Simulation summary

With r2SCAN, we obtain for TaWC2 in P4/mmm a density of states within about 0.2 eV of the Fermi level of 0.385 states/eV per atom and a mean Fermi velocity of 8.690 10⁵ m/s. With PBEsol+D3(BJ), we obtain for SrCuSb in P63/mmc ((0001) biaxial strain, ε = +3%) a density of states within about 0.2 eV of the Fermi level of 0.032 states/eV per atom. With r2SCAN, we obtain for HfZrNbN3 in I4mm a density of states within about 0.2 eV of the Fermi level of 0.335 states/eV per atom. Calculations on RuCoAl2 in Fm-3m with PBE yield a density of states within about 0.2 eV of the Fermi level of 0.516 states/eV per atom, a mean Fermi velocity of 4.677 10⁵ m/s, a shear modulus (Hill average) of 112.1 GPa, a Young's modulus (Hill average) of 281.2 GPa, an elastic constant C11 of 321.8 GPa and an elastic constant C12 of 125.1 GPa. Calculations on zinc-blende GaBi with PBE yield a density of states within about 0.2 eV of the Fermi level of 0.114 states/eV per atom, a shear modulus (Hill average) of 19.91 GPa, a Young's modulus (Hill average) of 50.57 GPa, an elastic constant C11 of 54.78 GPa, an elastic constant C12 of 27.61 GPa and an elastic constant C44 of 25.72 GPa. With PBE, we obtain for HfTiSi4 in F222 a density of states within about 0.2 eV of the Fermi level of 0.347 states/eV per atom. Calculations on Hf2Ti3N5 in I4/mmm (+0.75% uniaxial strain along [100]) with PBEsol yield a density of states within about 0.2 eV of the Fermi level of 0.373 states/eV per atom, an energy relative to the unstrained cell of 0.726 meV/atom and a uniaxial stress, positive in tension of 3.220 GPa. Calculations on HfSiGe2 in P-4m2 with LAK yield a density of states within about 0.2 eV of the Fermi level of 0.182 states/eV per atom and a mean Fermi velocity of 2.584 10⁵ m/s. With WC, we obtain for Ni6GaSi in P4/mmm (+1% uniaxial strain parallel to [110]) a density of states within about 0.2 eV of the Fermi level of 0.924 states/eV per atom. With PBE, we obtain for ReVS4 in P-6m2 a density of states within about 0.2 eV of the Fermi level of 0.887 states/eV per atom. With LDA, we obtain for Ge2SbGaTe5 in P3m1 ((0001) biaxial strain, ε = -3%) a density of states within about 0.2 eV of the Fermi level of 0.360 states/eV per atom. Calculations on CaF2-type CoSi2 ((001) biaxial strain, ε = -1%) with PBEsol yield a density of states within about 0.2 eV of the Fermi level of 0.338 states/eV per atom, a mean Fermi velocity of 7.526 10⁵ m/s, an energy relative to the unstrained cell of 1.780 meV/atom and a mean in-plane stress, positive in tension of -2.286 GPa. Calculations on Sb in Im-3m with rSCAN yield a density of states within about 0.2 eV of the Fermi level of 0.594 states/eV per atom and a mean Fermi velocity of 14.77 10⁵ m/s. Calculations on AuAgSn3 in C2 (+4.5% uniaxial strain parallel to [100]) with r2SCAN yield a density of states within about 0.2 eV of the Fermi level of 0.382 states/eV per atom, an energy relative to the unstrained cell of 3.559 meV/atom and a uniaxial stress, positive in tension of 0.436 GPa. Calculations on TiTa2Nb2N5 in C2/m with PBE yield a density of states within about 0.2 eV of the Fermi level of 0.348 states/eV per atom. With r2SCAN, we obtain for Pd4SiGe3 in Pm a density of states within about 0.2 eV of the Fermi level of 0.230 states/eV per atom. Calculations on Fe6PtPd in P4/mmm (+2.4% shear strain between [100] and [001]) with PBEsol yield a density of states within about 0.2 eV of the Fermi level of 1.134 states/eV per atom, a spin polarisation near the Fermi level of -52.06 %, a largest spin moment on one atom of 2.670 μB, an energy relative to the unstrained cell of 1.917 meV/atom and a shear stress of 2.099 GPa. Calculations on ZrNb2CN2 in Immm with PBEsol yield a density of states within about 0.2 eV of the Fermi level of 0.399 states/eV per atom. Calculations on Pt2Pd2GeSi3 in Pm (-1.2% uniaxial strain parallel to [100]) with PBEsol yield a density of states within about 0.2 eV of the Fermi level of 0.258 states/eV per atom, an energy relative to the unstrained cell of 1.147 meV/atom and a uniaxial stress, positive in tension of -2.134 GPa. With r2SCAN+rVV10, we obtain for Ta2WCN2 in Amm2 (+1.5% uniaxial strain parallel to [010]) a density of states within about 0.2 eV of the Fermi level of 0.129 states/eV per atom, an energy relative to the unstrained cell of 3.514 meV/atom and a uniaxial stress, positive in tension of 6.737 GPa. Calculations on CeRu2Si2 in I4/mmm ((001) biaxial strain, ε = -1%) with r2SCAN (remark: doubtful) yield a density of states within about 0.2 eV of the Fermi level of 1.070 states/eV per atom. Calculations on Zr2CN in P4/mmm ((100) biaxial strain, ε = +1.5%) with PBE yield a density of states within about 0.2 eV of the Fermi level of 0.261 states/eV per atom, a mean Fermi velocity of 7.905 10⁵ m/s, an energy relative to the unstrained cell of 8.913 meV/atom and a mean in-plane stress, positive in tension of 7.345 GPa. With PBEsol, we obtain for CuSn4 in Ccce (+3% biaxial strain in the (010) plane, other dimensions held) (remark: doubtful) a density of states within about 0.2 eV of the Fermi level of 0.491 states/eV per atom and an energy relative to the unstrained cell of 18.25 meV/atom. With LDA, we obtain for MoN in P-62m (using the TaN cell parameters) a density of states within about 0.2 eV of the Fermi level of 0.937 states/eV per atom.